{"compound": "Ag2HgSnTeS3", "space_group": "Cm", "method": "r2SCAN+rVV10", "remark": "without LO-TO splitting", "maximum zone-center phonon frequency (no LO-TO splitting) [cm⁻¹]": 339}
{"compound": "SrAl2O4", "space_group": "P63", "method": "r²SCAN", "Sr RMS displacement per axis at 0 K [angstrom]": 0.044, "Al RMS displacement per axis at 0 K [angstrom]": 0.044, "O RMS displacement per axis at 0 K [angstrom]": 0.061}
{"compound": "Ca3Cu2Zn2As4", "space_group": "P-3m1", "system": "holes", "method": "r2SCAN + spin-orbit coupling", "remark": "The undoped crystal's own electrons and holes change the coefficient by 10 μV/K or more up to 10¹⁸ per cm³ at 300 K, up to 10¹⁹ at 600 K and up to 10²⁰ at 900 K, and the second set's often at heavier doping and lower temperature too. Those values hang on the gap, and on giving electrons and holes the same relaxation time. r2SCAN usually makes a gap too narrow. HSE06 gives these bands a gap of 0.61 eV", "Seebeck coefficient S at T = 600 K and doping concentration 1e+18 cm⁻³ [μV/K]": 40, "Seebeck coefficient S at T = 600 K and doping concentration 1e+19 cm⁻³ [μV/K]": 184, "Seebeck coefficient S at T = 600 K and doping concentration 1e+20 cm⁻³ [μV/K]": 116}
{"compound": "In4HgP4S", "space_group": "R3m", "method": "r2SCAN+rVV10", "convex hull distance ΔE_hull [meV atom⁻¹]": 26, "cohesive energy of the solid [eV per atom]": 3.20, "crystallographic density D_x [g/cm³]": 5.31, "E_form (SOC) [eV per atom]": -0.342}